First-principles data

Task: estimate the r²SCAN result for ZnCdGe2P2As2 (space group C2).
Answer: volume 22.5 Å³ per atom

Task: estimate the r2SCAN+rVV10 result for AgNCO (space group Cmcm).
Answer: volume 14.3 Å³ per atom